DFT results

compound; symmetry; system; functional; remark; result
SiH(OH)2-SiH3 + OH⁻ + N(CH3)4⁺ (aqueous Si–Si cleavage, Si cluster model); -; 3 more waters included explicitly, 1 mol dm⁻³ etchant with its components already associated, proceeds associatively; r²SCAN-D4/SMD//B3LYP-D4; "this method missed its lab check; rough, as its top isn't a saddle"; "Gibbs energy barrier at 25 °C (largest rise from the reactants or any minimum reached first) 48.8 kJ/mol; log10 of the Eyring rate per bond in s⁻¹ (25 °C, 1 mol/L of preassociated etchant) 4.3"
Zr(NEtMe)4 adsorbed on bare GaN(10-10); -; molecular adsorbate, areal density 0.55 nm⁻²; r²SCAN+rVV10; partly dissociated, with a bond stretched by over 18%; "net Bader charge on the adsorbate 0.14 e; vacuum level shift on adsorption -1.02 eV"
H-terminated Si(100)-(2×1) (one H per dimer atom); -; "band of the antisymmetric Ru-C stretch of CH bonded to two C and Ru (mixed with the skeletal bend at CH bonded to two C and Ru; one mode per cell) at the reacting site after the step Si-H* + RuCp2 → Si-Ru(C5H5)* + CpH, in-plane cell area of 1.2 nm²"; r²SCAN+rVV10; "not checked against measurements; the product may have lower forms"; infrared intensity (per cell, field normal to the surface) 1.3 km/mol
β-Si3N4(0001) with 6.0 F and 6.0 NH per nm²; -; "etch step (*N)2SiF2 + CF4(g) → (*N)SiF3 + *N(CF3) (CF4 breaking the Si-N back bond; once the site has reacted with 1 HF; the site also has a dative bond to *NH2), 1.50 nm² cell"; r²SCAN+rVV10; charges from the smooth valence density; "Bader charge of the reacting Si atom at the transition state 3.22 e; Bader charge of the reacting N atom at the transition state -2.06 e; Bader charge of the reacting C atom at the transition state 2.37 e; Bader charge of the reacting F atom at the transition state -0.77 e"
HfO2 (hafnium oxide); Pca2_1; decohesion between adjacent (010) planes, polar orthorhombic structure, axes b < c < a, cut between atomic planes 0.71 Å apart, with O outermost on both sides; r2SCAN; not checked against measurements; "relaxed work of separation (both faces together, in the 1×1 cell) 4.14 J/m²; rigid work of separation (both faces together, unrelaxed) 5.86 J/m²; peak traction (in rigid separation) 46.7 GPa; opening at the peak traction 0.45 Å; rigid work of separation per broken bond 2.42 eV"
the reaction RhH(CO)4* → Rh(CO)4* + H* on Rh(111) precovered with 9.9 H per nm²; -; 1.01 nm² cell; rev-vdW-DF2; -; "Rh-H distance in the transition state (breaking bond) 2.14 Å; magnitude of the transition state's imaginary frequency (rigid slab) 432 cm-1; net Bader charge on the adsorbate in the transition state -0.37 e; zero-point correction to the forward barrier -0.04 eV"
amorphous In-Ga-Zn-O (In:Ga:Zn = 1:4:1); -; Ga atom (bonded to 5 O at 1.84 to 2.08 Å), defect-free quenched configuration #8; HSE06 on r²SCAN geometries; "such values missed their lab check; a learned potential made the glass"; quadrupole coupling C_Q of ⁷¹Ga -18.1 MHz
amorphous Ga-Zn oxide (Ga:Zn = 2:1); -; "O atom (bonded to 2 Ga and 1 Zn; 2.86 Å from the defect) at interstitial H (charge +1; as a hydroxyl; nearest metals Zn at 2.4 Å, Ga at 2.4 Å, Ga at 2.6 Å, Zn at 2.6 Å and Ga at 2.8 Å)"; r2SCAN; "such values missed their lab check; a learned potential made the glass; includes a lasting rearrangement of the glass"; "quadrupole coupling C_Q of ¹⁷O 5.46 MHz; field-gradient asymmetry η 0.60"
EtSH adsorbed on GaAs(110), with one OH on each top Ga and one H on each top As; -; coverage 0.74 per nm², reacted: split into C2H5S (on Ga) and H (on O), 1 S-H bond opened; RPBE-D3//r²SCAN+rVV10; "not checked against measurements; the surface is metastable, as it has a lower form; other products may be lower"; reactive adsorption energy from the gas (negative if exothermic) -0.66 eV
the reaction Ru(CO)4* → Ru(CO)3* + CO* on Ru/Si-terminated CsCl-type RuSi(110) precovered with 4.1 CO per nm²; -; 0.97 nm² cell; RPBE//rev-vdW-DF2; "the barrier may be too high, as the path starts above the reactants' lowest state; the saddle has no imaginary mode on a rigid slab"; energy of the transition state relative to the gas-phase reactant -0.89 eV
zincite (zinc oxide); -; interstitial H atom adjacent to an Ag dopant on a Zn site, charge +1, spin 1/2, about Cs symmetry, nucleus: O with 4 Zn at 1.96 to 2.04 Å, 3.09 Å from the atom with the most spin; r²SCAN on HSE06 geometries; "sensitive to the k-mesh; in a test radical the isotropic part was over 25% off the all-electron value"; "isotropic ¹⁷O hyperfine coupling a -10.8 MHz; axial ¹⁷O hyperfine coupling b (A∥ = a + 2b) -2.16 MHz"
reaction Ru(chd)(CO)3* → Ru(chd)(CO)2* + CO* on Al-terminated RuAl(100) precovered with 16.1 H per nm²; -; 1.61 nm² cell, chd: 1,3-cyclohexadiene; harmonic transition-state theory on RPBE//rev-vdW-DF2; "the saddle has no imaginary mode on a rigid slab; the saddle is mainly another motion than the bond's breaking; may be too fast, as any rise to the separated fragments isn't counted"; "log10 of the forward rate constant in s⁻¹ (200 °C) 3.5; log10 of the forward rate constant in s⁻¹ (300 °C) 4.9; log10 of the forward rate constant in s⁻¹ (400 °C) 5.8; log10 of the reaction probability per collision from the gas (300 °C, if the layer doesn't block it) -15.9"
V_O + H near the interface of a-ZrO2 on a-Al2O3; -; in the amorphous Al2O3, 5.2 Å away from interface 1; r2SCAN; "one site in one model; a nearby site is lower; a lower state of another sort isn't counted; a lower structure may be missing; the passivant doesn't stay bonded at the defect; includes a wider rearrangement of the stack; its depth differs with its charge; not checked against measurements"; binding energy (positive if bound) relative to interstitial H 4.7 Å into the amorphous Al2O3 (Fermi level at the VBM of amorphous ZrO2) 1.44 eV
wurtzite aluminum nitride; -; Li dopant on an Al site adjacent to a B dopant on an Al site, charge 0, spin 1, about C1 symmetry, nucleus: Li with 4 N at 1.89 to 2.33 Å, part of the defect, 2.33 Å from the atom with the most spin; HSE06; -; "isotropic ⁷Li hyperfine coupling a -6.61 MHz; axial ⁷Li hyperfine coupling b (A∥ = a + 2b) -1.42 MHz; quadrupole coupling eQVzz/h of ⁷Li 0.43 MHz; field-gradient asymmetry η 0.43; net spin on the atom (in its Voronoi cell) 0.060 electrons; net s spin on the atom (in its PAW sphere) -0.001 electrons"
ordered Hf0.5Zr0.5O2; Pc; Ti dopant on a Hf site adjacent to a Sr dopant on a Hf site, polar orthorhombic phase, Hf and Zr in alternate (001) planes, charge -1, spin 1/2, about C1 symmetry, nucleus: O with 1 O at 2.07 Å, 2 Zr at 2.15 to 2.40 Å and 2 Hf at 2.16 to 2.27 Å, 2.07 Å from the atom with the most spin; r²SCAN on HSE06 geometries; this charge is never the stable one; "quadrupole coupling eQVzz/h of ¹⁷O -5.52 MHz; net spin on the atom (in its Voronoi cell) 0.361 electrons"
α-cristobalite SiO2(101) with 4.9 F atoms per nm²; -; ligand transfer F* + CF3COOH → CF3COO* + HF, which hands CF3COO to a top Si atom (originally bonded to 3 O and 1 F), surface area of 1.63 nm² per cell; transition-state theory on r²SCAN+rVV10; this method missed its lab check on barriers; "log10 of the rate of crossing the barrier in s⁻¹ (from the gas at 1 Torr, per free site, 150 °C) -7.9; log10 of the rate of crossing the barrier in s⁻¹ (from the gas at 1 Torr, per free site, 250 °C) -6.4; log10 of the rate of crossing the barrier in s⁻¹ (from the gas at 1 Torr, per free site, 350 °C) -5.4; log10 of the rate constant of crossing the barrier in s⁻¹ (from the adsorbed state, 150 °C) -1.6; log10 of the rate constant of crossing the barrier in s⁻¹ (from the adsorbed state, 250 °C) 0.9; log10 of the rate constant of crossing the barrier in s⁻¹ (from the adsorbed state, 350 °C) 2.6"